Calculated properties

MoSi$_2$ (moly disilicide) (I4/mmm), In$_\text{Si}$ by DFT-r2SCAN (remark: not checked against measurements; may not be converged with the cell's size) → dissolution energy of In with elemental bulk In and Si as reference states 2.22 eV
Ta2C (P-3m1), interstitial O, under 1 bar of O2, if no compound forms by DFT-r2SCAN (remark: not checked against measurements; beyond the dilute limit, so only a formal value) → log₁₀ solubility of O (O/host atomic ratio) at 100 °C 25.1, log₁₀ solubility of O (O/host atomic ratio) at 400 °C 11.7, log₁₀ solubility of O (O/host atomic ratio) at 800 °C 5.5